First-principles data

At the LAK on r2SCAN geometries level, 3C-SiC (space group F-43m) doped with 3.0×10²¹ cm⁻³ Al occupying 6.25% of the C sites (neutral dopants on a regular lattice, r2SCAN cell of the dopant-free crystal, SOC off) (remark: not checked against measurements; its carriers are neither clearly free nor bound; the valence band edge is ill-defined) shows a calculated mean energy of the second-lowest majority-spin impurity band in the gap (above the valence band edge) of 1.09 eV, a calculated bottom of the second-lowest majority-spin impurity band in the gap (above the valence band edge) of 0.74 eV, a calculated top of the second-lowest majority-spin impurity band in the gap (above the valence band edge) of 1.43 eV, a filling of the second-lowest majority-spin impurity band in the gap of 99 %, a share on Al of the second-lowest majority-spin impurity band in the gap of 20 % and a weight of the second-lowest majority-spin in-gap impurity band on the atoms neighboring Al of 30 %.